Computed values

Within transition-state theory on r²SCAN+rVV10, the reaction [C7H5O2]* + Ru(tmm)(CO)3 → [C7H5O2]Ru(tmm)(CO)2* + CO (Ru(tmm)(CO)3 = tricarbonyl(trimethylenemethane)ruthenium) at a full inhibitor layer of benzoic acid (bound by PhCOOH + NH2* → C7H5O2* + NH3; 4.3 per nm²) on amorphous Si3N4, surface groups: 4.3 NH2/nm² + 4.3 NH/nm² (1.16 nm² cell, gas at 10 Pa) (remark: not checked against measurements; from a constrained structure, not a true saddle; its edge-sharing tetrahedra may be unusually reactive; one patch of a glass that a learned potential made; the final products' energy is unknown; the slab has a lower form; with estimated vibrations) is found to have a log10 of the net rate per site in s⁻¹ at 150 °C, for this reaction in the absence of competing ones of -60.4, a log10 of the net rate per site in s⁻¹ at 250 °C, for this reaction in the absence of competing ones of -48.9 and a log10 of the net rate per site in s⁻¹ at 350 °C, for this reaction in the absence of competing ones of -41.1. H2O2 adsorption on fluorinated monoclinic HfO2(001), bridging F coverage 7.6 nm⁻² (coverage 0.95 per nm², intact) was studied in RPBE-D3//r²SCAN+rVV10 (remark: not checked against measurements; one of several forms of this termination; the surface is metastable, as it has a lower form), where its electronic adsorption energy ΔE_ads, exothermic negative equals -1.04 eV. Within r²SCAN+rVV10, the reaction O-H* + SiH2Me2 → O-SiHMe2* + H2 (first ligand exchange) on amorphous SiO2 with 4.1 OH per nm² (1.45 nm² cell) (remark: this method missed its lab check on barriers; one patch of a glass that a learned potential made) is found to have an Ea (from the adsorbed state) of 1.54 eV, an energy of the activated complex with the isolated reactants taken as zero of 0.93 eV, a reverse barrier from the adsorbed products of 2.25 eV and a largest energy rise from any state to any later state along the reaction coordinate, including product desorption of 1.54 eV. The vacancy-silicon pair (V_O–Si_Zr) in monoclinic ZrO2 (in its lowest form at each charge) was studied in r2SCAN (remark: not checked against measurements), where its lowest eigenvalue of the elastic dipole tensor in charge state +2, with the Fermi level at the VBM (positive for lattice expansion) equals -15.7 eV, its middle principal elastic dipole moment at charge +2, Fermi level at VBM (sign convention: positive expands the crystal) equals -5.9 eV and its largest principal value of the elastic dipole tensor in charge state +2 with the Fermi level at the VBM (positive for lattice expansion) equals 10.0 eV. Within RPBE ΔSCF on r²SCAN+rVV10 geometries, a Cl atom (bonded to 3 Mo of the surface) of reacted SiMe3Cl (split into C3H9Si (on Mo) and Cl (on Mo)) on bare Mo(110) (coverage 0.89 per nm²) (remark: not checked against measurements; other products may be lower) is found to have a core-level Cl 2p3/2 binding-energy shift (relative to Cl bonded to Si in gaseous SiMe3Cl, after adding the adsorbate-free surface's work function) of -1.36 eV. Ga-doped wurtzite Al0.67Sc0.33N with Ga on 16.7% of cation sites ((0001) film at -1% biaxial strain, one quasi-random Al24Sc16Ga8N48 cell, uniform polarization reversal through the layered hexagonal structure) was studied in PBEsol, where its Ps along c (ΔP/2) equals 118.3 μC cm⁻². Within rev-vdW-DF2, the reaction Al(CH3)Cl* → Al(CH3)* + Cl* on Al-terminated RuAl(100) (remark: this method puts whole depositions too far uphill) is found to have a ΔEr (each adsorbed species calculated separately) of 0.46 eV. the gas-phase dissociative electron attachment e⁻ + Ga(OMe)3 → Ga(OMe)2 + OCH3⁻ was studied in B2GP-PLYP-D3(BJ)//ωB97X-D3(BJ) (remark: not checked against measurements), where its thermodynamic threshold energy at 0 K equals 2.26 eV. Within rev-vdW-DF2, atomic Si on the Pd(100) surface (1.6 Si atoms/nm², most stable site) (remark: this method missed its lab check on pure metals) is found to have an adsorption energy (Si taken from solid Si, negative if exothermic) of -2.28 eV. Within transition-state theory on r²SCAN+rVV10, the reaction HfCl4 → HfCl3* + Cl* at a full inhibitor layer of isopropanol (bound by iPrOH → C3H7O* + ½ H2; 4.0 per nm²) on clean W(110) surface (1.48 nm² cell, gas at 10 Pa) (remark: not checked against measurements; from a constrained structure, not a true saddle; the inhibitors move aside, over an unknown barrier; the product can fall back, so it assumes a further step that takes 1 s; the top may be a constrained point on the way into the layer; with estimated vibrations) is found to have a log10 of the net rate per site in s⁻¹ at 150 °C, for this reaction in the absence of competing ones of -5.9, a log10 of the net rate per site in s⁻¹ at 250 °C, for this reaction in the absence of competing ones of -4.9 and a log10 of the net rate per site in s⁻¹ at 350 °C, for this reaction in the absence of competing ones of -4.9. interstitial W inside the layer in free-standing monolayer 2H-WSe2 was studied in r²SCAN+rVV10 (remark: the same atoms are lower as another defect; such values missed their lab check), where its (0/1+) thermodynamic transition level above the valence band edge equals 0.37 eV, its (0/1+) thermodynamic transition level below the conduction band edge equals 1.33 eV, its charge-state transition energy E(+1/0) on the absolute vacuum scale equals -4.98 eV, its (1−/0) thermodynamic transition level above the valence band edge equals 1.67 eV, its (1−/0) thermodynamic transition level below the conduction band edge equals 0.03 eV and its charge-state transition energy E(0/-1) on the absolute vacuum scale equals -3.67 eV. Within PBE0-D3(BJ)//ωB97X-D3(BJ), Ru atom loss on electron ionization of gas-phase Ru(OAc) (giving rearranged OAc⁺ + 2e⁻) (remark: not checked against measurements; an atom's spin-orbit lowering may be too small) is found to have a thermodynamic threshold energy at 0 K of 11.29 eV.